Compound & Space group & Case & Functional & Remark & Result \\
\hline
Ca8As5P & I-4 & - & N12-SX & - & near-Fermi-level density of states (DOS, window half-width ≈ 0.4 eV) 0.542 states/eV per atom \\
tetragonal HfTa2Ge2 & P4/mbm & (100) surface plane, 6.9 Å thick film & LDA & - & WF 4.72 eV \\
rhombohedral MnIr2Al4 & R-3m & - & rev-vdW-DF2 & - & net magnetic moment μ 0.45 μ_B/atom \\
trigonal silver aluminum sulfide (AgAlS2) & P3m1 & Sn_S defect (4-fold site), 1 out of 18 & SevenNet-l3i5 (machine-learned potential) & - & substitution energy E_sub 2.72 eV \\
orthorhombic Rb2PdO2 & Cmc21 & - & r2SCAN+D3(BJ) & - & heat of formation -1.15 eV atom⁻¹ \\
ScCuSe2 & - & (110) slab, ca. 11 Å thick, in the ordered crystal's own setting, outermost Se sites occupied by S & r2SCAN & - & electron affinity 4.06 eV \\
YAg2Si2 & I4/mmm & neutral Si interstitial, 25-atom cell, from the pure elements & PET-OMat-S (machine-learned potential) & - & formation enthalpy 3.15 eV \\
La2SeSTe4 & - & neutral V_La defect (next to 4 S, 1 Se and 4 Te) in a sheet, 32-atom supercell, elemental reference states & PET-OMat-S (machine-learned potential) & - & formation enthalpy 5.93 eV \\
monoclinic SrCuCrS3 & P21/m & - & r2SCAN & - & a-axis lattice constant 7.566 Å; b lattice parameter 3.744 Å; c-axis length 8.468 Å \\
diamond cubic silicon & - & (311) surface plane, 16.4 Å thick hydrogen-passivated film & LAK & doubtful: it includes the strain energy of another functional's geometry & surface formation energy with respect to the bulk and H2 molecules 0.266 J/m² \\
monoclinic ordered Ga0.375Al0.625As & Pm & neutral V_Al defect (site 3 of 5), cell size N_atoms = 32 & PBEsol & doubtful & total spin moment per cell 0.197 μB; largest local magnetic moment (spin contribution) 0.022 μB \\
tetragonal Ca2AgAl7 & P4mm & neutral V_Ag defect, 40-atom supercell, elemental reference states & HSE06 & doubtful: it includes the strain energy of another functional's geometry & formation enthalpy 1.37 eV \\
tetragonal ScTi2Ru3 & P4/mmm & Pt_Ru defect (next to 6 Ru and 8 Ti), 1 out of 12 & r2SCAN & - & a-axis lattice constant 3.106 Å; c-axis length 9.418 Å; avg. dopant–NN distance (14 neighbors) 2.875 Å; ΔV_atom/V_atom 0.828 % \\
LaIrGe2 & - & (001) slab, approximately 9 Å thick, with Cu on the outermost Ir sites & r2SCAN & - & WF 3.88 eV \\
Ba2OsInO6 & Fm-3m & neutral In vacancy, 40-atom cell, from the pure elements & MACE-MPA-0+D3(BJ) (machine-learned potential) & not the ground state & formation enthalpy 1.72 eV \\
Mg3Cd2Zn3O8 & Cm & neutral Zn vacancy (site 2 of 3), 32-atom cell, from the pure elements & PBEsol & - & formation enthalpy 5.47 eV \\